DFT results

Calculations on orthorhombic CuCo<sub>7</sub> (space group Imm2, No. 44) with MACE-MPA-0 (machine-learned potential) yield a ΔE<sub>f</sub> of 0.05 eV per atom.
With GGA-PBEsol, we obtain for tetragonal PtRu<sub>2</sub>Sc<sub>3</sub> (space group P4/mmm, No. 123) a K<sub>0</sub> of 157 GPa.
With LDA, we obtain for Li substituting for Si in CsCl-type RuSi (space group Pm-3m) (1 in 16) (remark: doubtful: it includes the strain energy of another functional's geometry) a substitution energy E<sub>sub</sub> of -0.15 eV.
With r2SCAN+rVV10, we obtain for As-site Bi (BiAs) (next to 1 Al, 1 Ga and 2 In) in monoclinic AlGaInAs<sub>3</sub> (space group C2, No. 5) (substitution level 1/18) (remark: doubtful: it includes the strain energy of another functional's geometry) a substitution energy E<sub>sub</sub> of 1.35 eV.
Calculations on the (11-20) surface of CsNaPH (space group P3m1) (15.2 Å film) with r2SCAN+D3(BJ) yield an E<sub>vac</sub> − E<sub>VBM</sub> of 2.95 eV.
With r²SCAN, we obtain for orthorhombic Bi<sub>4</sub>SrBa<sub>3</sub>O<sub>10</sub> (space group Pmc2<sub>1</sub>, No. 26) a volume of 21.0 Å³ per atom.
Calculations on tetragonal In<sub>2</sub>AgSc<sub>3</sub> (space group P4/mmm, No. 123) with r²SCAN yield a volume of 21.6 Å³ per atom.
Calculations on a (110) film of MgYAuAg (about 7 Å thick) with HSE yield a calculated band gap of 0.00 eV.
Calculations on the (110) surface of SnS2 (space group I-42d) (6.1 Å film) with r²SCAN yield a γ<sub>surf</sub> of 0.38 J/m^2.
Calculations on a hexagonal Zn<sub>2</sub>Cu<sub>7</sub>(10-10) slab (space group P-62m, No. 189) (18.0 Å slab) with MACE-MPA-0 (machine-learned potential) yield a γ<sub>surf</sub> of 1.11 J/m^2.
Calculations on a tetragonal CuTi<sub>3</sub>(110) slab (space group P4/mmm, No. 123) (8.1 Å slab) with LDA yield a work function Φ of 3.94 eV.
Calculations on monoclinic Ag<sub>2</sub>MgSiSSe<sub>3</sub> (space group Cm, No. 8) with HSE yield a calculated largest gap near E<sub>F</sub> of 1.895 eV and a calculated E<sub>gap</sub> (HOMO-LUMO) of 1.895 eV.
Calculations on Rh substituting for Si in Mg2SiO4 (space group Cmc21) (1 in 6) with MVS yield a total magnetic moment per cell of 1.001 μ_B and a maximum spin magnetic moment on a single atom of 0.576 μ_B.
Calculations on a (110) film of TiRh8 (about 11 Å thick ({100} on the underlying cubic axes), with Ru for the outermost Rh) with HSE yield a work function Φ of 4.70 eV.
With GGA-PBEsol, we obtain for the (100) surface of Ba2MgBi2 (space group Cmc21) (9.9 Å film) a γ<sub>surf</sub> of 0.66 J/m^2.
Calculations on Cl-site Br (BrCl) (2-fold site) in triclinic H<sub>8</sub>CdCuO<sub>4</sub>Cl<sub>4</sub> (space group P-1, No. 2) (substitution level 1/12) with HSE yield a calculated E<sub>gap</sub> (HOMO-LUMO) of 3.136 eV, a total magnetic moment per cell of 3 μ_B and a maximum spin magnetic moment on a single atom of 0.714 μ_B.